PBE gives Na$_2$TaNbO$_6$ [R3, rhombohedral] (-1.5% equibiaxial strain in (0001)) a lattice constant a of 5.460 Å, a cell length c of 13.98 Å, a ρ of 5.737 g/cm³, an avg. NN distance r$_{NN}$ of 2.005 Å, a shortest center-to-vertex distance in the Ta coordination polyhedron of 1.913 Å and a longest Ta bond length in the first coordination shell of 2.091 Å.